Calculated properties

Q: What does PET-MAD-S 1.6 (machine-learned potential) give for Ta2WCN2 [Amm2]?
A: The G_VRH is 164.3 GPa and the Young's modulus (Voigt–Reuss–Hill average) is 418.4 GPa.

Q: What does PET-MAD-S 1.6 (machine-learned potential) give for Ga3Al3P5As [Pmm2, #25] (-0.5% uniaxial strain along [100])?
A: The V/N is 20.7 Å^3/atom.